DFT results

Formula & System & Functional & Remark & Ga 1s binding energy shift in the initial-state approximation, relative to the Ga mean in the pristine film [eV] & Initial-state Ga 1s core-level binding energy shift relative to the same atom in the defect-free structure [eV] \\
\hline
amorphous InGaZnO4 & Ga atom (bonded to 4 O; 3.28 Å from the defect) at interstitial H (charge -1; as H on metal; nearest metals Zn at 1.6 Å, Zn at 1.7 Å, In at 3.2 Å, In at 3.2 Å and Ga at 3.3 Å) & r2SCAN & not checked against measurements; a learned potential made the glass; usually not the lowest form at this charge; without the cell's charged background, about 0.2 eV higher per unit of positive charge; with the core hole its sign may differ & 0.12 & 0.19 \\